Computed values

CoI adsorbed on the Al/Co-terminated CoAl(110) surface
functional: RPBE//rev-vdW-DF2
remark: the same calculation in rev-vdW-DF2 missed its lab check; the program warned about an electronic state
formation energy w.r.t. Co(s) + HI(g) + H2(g): -0.65 eV

Si2N2O (Cmc21), C on N's site next to O on N's site, charge +1, C1 symmetry, atom: the defect's O, with 3 Si as neighbours
functional: r2SCAN
on-site force constant along the stiffest axis (all other atoms fixed): 26.6 eV/Å²
intermediate principal value of the onsite force-constant tensor Φii (all other atoms clamped): 22.1 eV/Å²
smallest eigenvalue of the on-site force-constant matrix with all other atoms held fixed: 8.40 eV/Å²

(10-10)-oriented β-phase Si3N4 with 3 F in place of each of 0.8 N atoms per nm² of its originally bare surface, reaction N(surface) + 3 HF(g) → 3 F(surface) + NH3(g), 1.32 nm² surface cell
functional: RPBE//r²SCAN+rVV10
remark: not checked against measurements; a rebuilt layer, which a real surface needn't reach
cumulative average reaction energy up to this coverage, starting from zero: -8.57 eV

CH4 adsorbed at the hydroxylated (111) facet of bixbyite-structured In2O3 bearing 3.4 bridging OH groups per nm², associative (non-dissociative) adsorption at 0.56 nm⁻²
functional: RPBE-D3//r²SCAN+rVV10
remark: not checked against measurements
E_slab+ads − E_slab − E_ads,free: -0.26 eV